Calculated properties

AM05 run on Ba₂Mn₂OSe₂F₂(100) slab [I4/mmm, no. 139], film thickness 4.2 Å (remark: doubtful: it includes the strain energy of another functional's geometry) finished: surface energy = 0.6 J/m2
PBE run on MnFe₄B₂Si [I4/mcm, no. 140] finished: density of states within about 0.4 eV of the Fermi level = 0.843 states/eV per atom, spin polarisation near the Fermi level = -20.06 %, largest spin moment on one atom = 2.043 μB
PBE run on Li₉Bi₂Sb [Immm, no. 71] (remark: doubtful) finished: electron effective mass = 0.33 m_e
PBEsol run on Ge₇Si [P3m1, no. 156], antimony at the silicon position (site 2 of 2), site fraction 1/6 finished: lattice constant a = 4.017 Å, lattice constant c = 26.26 Å, mean distance from the doped site to its 4 nearest neighbours = 2.651 Å, change in volume per atom = 1.843 %
RPBE run on BaFe₂PAs(100) slab [I4mm, no. 107], film thickness 5.8 Å (remark: doubtful) finished: calculated band gap = 0.0 eV
PBE+D3(BJ) run on ZrTe₂ [P3̄m1, no. 164], two-dimensional crystal, thickness of 4 layers finished: mean distance to the nearest neighbour = 2.883 Å, height between the outermost atoms = 23.31 Å, mean spacing of the layers = 6.548 Å
PBE+D3(BJ) run on Ga₃AlIn₂N₆(101̄0) slab [P31m, no. 157], film thickness 4.9 Å (remark: doubtful: it includes the strain energy of another functional's geometry) finished: surface energy = 1.9 J/m2
LDA run on MgPdO₂(101̄0) slab [R3̄m, no. 166], film thickness 3.5 Å finished: density of states within about 0.2 eV of the Fermi level = 0.774 states/eV per atom
PET-OMAD-S (machine-learned potential) run on AlB₂P₂As [P3m1, no. 156] finished: bulk modulus = 112 GPa
r2SCAN run on zinc-blende SiGe [F-43m] finished: calculated band gap = 0.8 eV [experiment: Si0.5Ge0.5 (alloy, amorphous): optical gap 1.45 eV (film, hydrogenated a-Si,Ge:H, about 50 at.% Ge, glow discharge, Tauc plot)]
PBEsol run on WMoN₂(112̄0) slab [P6̄m2, no. 187], film thickness 8.5 Å finished: mean distance to the nearest neighbour = 2.104 Å, distance between the film's outermost nuclei = 6.996 Å, shortest distance between two atoms = 2.051 Å
PBE run on ScInGa2O6 [Cm] (remark: doubtful) finished: hole mass (harmonic mean over directions) = 1.838 m_e
PBE run on wurtzite InN(112̄0) slab [P6₃mc, no. 186], film thickness 7.2 Å finished: calculated band gap = 0.5 eV [experiment: bulk InN (P63mc): band gap 0.68 eV (300 K, direct)]
r2SCAN run on Cd₃SeTe₂(010) slab [Imm2, no. 44], film thickness 6.7 Å finished: surface energy = 0.3 J/m2
HSE06 run on Zn₄S₃Se(112̄0) slab [P3m1, no. 156], film thickness 9.6 Å finished: calculated band gap = 3.5 eV
PBE run on NaBiF2Cl2 [P4mm], Se substituting for Cl (next to 4 Bi, 4 Cl, 4 F and 1 Na), 1 in 8 finished: net spin moment of the cell = 1 μB, largest spin moment on one atom = 0.319 μB